DFT (r2SCAN) gives Hf6AlSn2 (P-62m) a per-atom electron population of the occupied Hf(5d) states of 3.1, a mean energy of the filled hafnium 5d states measured from the Fermi level of -1.49 eV, a per-atom electron population of the occupied Al(3p) states of 2.5, a mean energy of the filled aluminum 3p states measured from the Fermi level of -2.20 eV, a per-atom electron population of the occupied Sn(5s) states of 1.3 and a mean energy of the filled tin 5s states measured from the Fermi level of -7.97 eV.
DFT (r2SCAN) predicts that TiNi6In (P-6m2) has a per-atom electron population of the occupied In(5p) states of 2.7 and a mean energy of the filled indium 5p states measured from the Fermi level of -4.08 eV.
DFT (r2SCAN) gives ScHfPt4Al2 (P-6m2) a per-atom electron population of the occupied Sc(3d) states of 1.7, a mean energy of the filled scandium 3d states measured from the Fermi level of -2.46 eV, a per-atom electron population of the occupied Hf(5d) states of 2.8, a mean energy of the filled hafnium 5d states measured from the Fermi level of -3.11 eV, a per-atom electron population of the occupied Pt(5d) states of 9.0 and a mean energy of the filled platinum 5d states measured from the Fermi level of -3.89 eV.
DFT (r2SCAN) predicts that CaPd3Sn2 (C2/m) has a per-atom electron population of the occupied Pd(4d) states of 9.4, a mean energy of the filled palladium 4d states measured from the Fermi level of -3.12 eV, a per-atom electron population of the occupied Sn(5s) states of 1.5, a mean energy of the filled tin 5s states measured from the Fermi level of -7.66 eV, a per-atom electron population of the occupied Sn(5p) states of 2.9 and a mean energy of the filled tin 5p states measured from the Fermi level of -2.95 eV.
r2SCAN+rVV10 gives RbPbCuS2 (P2/c) a per-atom electron population of the occupied Rb(4p) states of 6.0, a Rb 4p-band center vs. VBM (occupied states) of -10.82 eV, a per-atom electron population of the occupied Pb(6s) states of 1.9, a Pb 6s-band center vs. VBM (occupied states) of -7.42 eV, a per-atom electron population of the occupied Pb(6p) states of 1.7 and a per-atom electron population of the occupied Cu(3d) states of 9.7.
DFT (r2SCAN) gives La2Rh2In (P4/mbm) a per-atom electron population of the occupied In(5s) states of 1.2, a mean energy of the filled indium 5s states measured from the Fermi level of -5.63 eV, a per-atom electron population of the occupied In(5p) states of 2.0 and a mean energy of the filled indium 5p states measured from the Fermi level of -2.08 eV.
DFT (r2SCAN) predicts that Ti2PdGe2 (C2/m) has a per-atom electron population of the occupied Ge(4p) states of 3.1 and a mean energy of the filled germanium 4p states measured from the Fermi level of -3.71 eV.
DFT (r2SCAN) gives YNiSn (Pnma) a per-atom electron population of the occupied Y(4d) states of 2.1, a mean energy of the filled yttrium 4d states measured from the Fermi level of -2.29 eV, a per-atom electron population of the occupied Ni(3d) states of 8.9, a mean energy of the filled nickel 3d states measured from the Fermi level of -1.67 eV, a per-atom electron population of the occupied Sn(5s) states of 1.3 and a mean energy of the filled tin 5s states measured from the Fermi level of -7.86 eV.
r2SCAN+rVV10 gives K2CdZrSe4 (P2/m) a per-atom electron population of the occupied K(3p) states of 6.0, a K 3p-band center vs. VBM (occupied states) of -13.86 eV, a per-atom electron population of the occupied Cd(4d) states of 10, a Cd 4d-band center vs. VBM (occupied states) of -8.07 eV, a per-atom electron population of the occupied Zr(4d) states of 2.5 and a per-atom electron population of the occupied Se(4p) states of 5.0.
DFT (r2SCAN) predicts that PtIn6Ge2 (P-62m) has a per-atom electron population of the occupied Ge(4s) states of 1.5, a mean energy of the filled germanium 4s states measured from the Fermi level of -8.09 eV, a per-atom electron population of the occupied Ge(4p) states of 2.8 and a mean energy of the filled germanium 4p states measured from the Fermi level of -3.15 eV.
DFT (r2SCAN) gives NbNiGe2 (P4/nmm) a per-atom electron population of the occupied Nb(4d) states of 4.4, a mean energy of the filled niobium 4d states measured from the Fermi level of -2.68 eV, a per-atom electron population of the occupied Ni(3d) states of 8.9, a mean energy of the filled nickel 3d states measured from the Fermi level of -2.30 eV, a per-atom electron population of the occupied Ge(4s) states of 1.3 and a mean energy of the filled germanium 4s states measured from the Fermi level of -9.41 eV.
DFT (r2SCAN) gives La7Pt2Ge2 (Imm2) a per-atom electron population of the occupied Ge(4s) states of 1.4, a mean energy of the filled germanium 4s states measured from the Fermi level of -7.89 eV, a per-atom electron population of the occupied Ge(4p) states of 3.0 and a mean energy of the filled germanium 4p states measured from the Fermi level of -1.71 eV.